| crystal | system | method | remark | arsenic-75 hyperfine tensor eigenvalue with the smallest absolute value [MHz] | intermediate-magnitude principal value of the ⁷⁵As hyperfine tensor [MHz] | ⁷⁵As principal hyperfine coupling constant of largest magnitude [MHz] |
|---|---|---|---|---|---|---|
| ZB gallium monoarsenide | substitutional oxygen impurity at the arsenic site next to a substitutional sulfur impurity at the arsenic site, charge +1, spin 1/2, about Cs symmetry, nucleus: As with 4 Ga at 2.43 to 2.46 Å, 6.19 Å from the atom with the most spin | hybrid DFT (HSE06) | this charge is never the stable one; the isotropic part lacks core polarization; in a test radical the isotropic part was over 25% off the all-electron value | 11.7 | 12.2 | 25.2 |